DFT results

1. triclinic NaCmBr4 (P-1, No. 2): r2SCAN+rVV10 shifted to the HSE06 gap lowest photon energy with direct absorption coefficient α_dir ≥ 1 μm⁻¹ 5.04 eV, calculated absorption edge offset above Eg 0.22 eV, lowest photon energy with direct absorption coefficient α_dir ≥ 10 μm⁻¹ 5.20 eV, coefficient of direct absorption for 589 nm light 0.00 per μm, ideal solar cell efficiency for a 0.5 μm thick absorber with direct absorption only 0.0 %